First-principles data

AgCuTiTe3 (C2/m), (40-1) surface, ending in AgTe over Te, from the bulk band edges / r2SCAN+rVV10 / ionization potential 4.68 eV
RbHoSe2 (R-3m), (0001) surface, ending in half a plane of Rb over Se, from the bulk band edges / HSE (remark: The ionisation energy lies outside the usual range, so it may be wrong; 4f levels left out) / ionization potential 1.97 eV
(10-12)-oriented MnZnMgF6 surface (P-31c), terminated by 2 F, with 2 F and MgZn beneath, from the bulk band edges / r2SCAN+U / ionization potential 7.29 eV
(001)-oriented Aurivillius-phase Ta2Bi2BaO9 surface (I4/mmm), terminated by 2 O, with Ta beneath, from the bulk band edges / r²SCAN / ionization potential 6.66 eV